Relaxed structures from a DFT study of the recoil ejection of H from the surface of Si(110), with one H on each top Si atom, then modified (added H: 9.6 per nm²)

They can include metastable forms, forms that only their symmetry keeps from distorting, and reference structures, such as a clean host or a free molecule. Many lattices were held, and may come from another functional. Learned potentials proposed many of the starting structures, and made any amorphous part.

A slab (36 H and 60 Si atoms), relaxed in r2SCAN with the first 24 atoms held:
96
Lattice="11.531 0 0 0 10.8715 0 0 0 28.1" pbc="T T F"
H 0 0.874 2
H 3.844 0.874 2
H 7.687 0.874 2
H 1.922 3.203 2
H 5.766 3.203 2
H 9.609 3.203 2
H 0 6.309 2
H 3.844 6.309 2
H 7.687 6.309 2
H 1.922 8.639 2
H 5.766 8.639 2
H 9.609 8.639 2
Si 0 0 3.214
Si 3.844 0 3.214
Si 7.687 0 3.214
Si 1.922 4.077 3.214
Si 5.766 4.077 3.214
Si 9.609 4.077 3.214
Si 0 5.436 3.214
Si 3.844 5.436 3.214
Si 7.687 5.436 3.214
Si 1.922 9.513 3.214
Si 5.766 9.513 3.214
Si 9.609 9.513 3.214
Si 3.847 1.361 5.123
Si 7.69 1.356 5.13
Si 11.526 1.355 5.135
Si 1.919 2.709 5.114
Si 5.77 2.718 5.132
Si 9.609 2.719 5.13
Si 3.847 6.801 5.121
Si 7.687 6.795 5.131
Si 11.525 6.793 5.134
Si 1.917 8.149 5.119
Si 5.768 8.158 5.133
Si 9.609 8.156 5.131
Si 1.92 4.088 7.007
Si 3.848 5.432 7.028
Si 1.913 9.516 7.026
Si 3.838 10.865 7.034
Si 7.694 10.866 7.048
Si 11.525 0.002 7.066
Si 5.769 4.079 7.052
Si 9.606 4.076 7.051
Si 7.69 5.439 7.053
Si 11.529 5.433 7.056
Si 5.766 9.519 7.055
Si 9.61 9.501 7.061
Si 3.824 1.381 8.921
Si 1.918 2.73 8.903
Si 3.848 6.811 8.921
Si 1.931 8.142 8.918
Si 0.002 1.373 8.986
Si 7.679 1.354 8.961
Si 5.758 2.707 8.962
Si 9.604 2.721 8.971
Si 0.026 6.774 8.991
Si 7.682 6.79 8.978
Si 9.63 8.138 8.985
Si 5.769 8.156 8.971
H 1.962 3.63 10.093
H 3.807 5.963 10.143
H 1.968 9.012 10.125
H 3.764 0.546 10.151
Si 9.561 4.094 10.877
Si 7.629 5.409 10.881
Si 9.623 9.537 10.877
Si 7.689 10.857 10.868
Si 11.393 0.199 11.019
Si 5.876 3.863 10.996
Si 5.912 9.334 10.997
Si 11.303 5.653 11.054
H 4.565 4.42 11.406
H 4.627 9.957 11.395
H 1.158 10.482 11.446
H 10.687 6.736 11.883
H 6.268 2.862 12.027
H 6.26 8.336 12.047
H 7.732 0.835 12.094
H 11.003 1.194 12.056
H 9.543 3.237 12.099
H 7.677 6.254 12.109
H 9.552 8.711 12.115
H 2.761 8.1 12.221
H 2.764 5.351 12.277
H 1.466 3.324 12.453
Si 1.403 4.808 12.513
Si 2.793 8.523 13.644
H 2.992 9.993 13.699
H 11.184 8.486 13.962
H 3.95 7.856 14.295
Si 0.653 5.537 14.608
Si 0.802 7.873 14.681
H 10.784 5.081 14.823
H 1.499 4.967 15.692
H 0.777 8.354 16.088
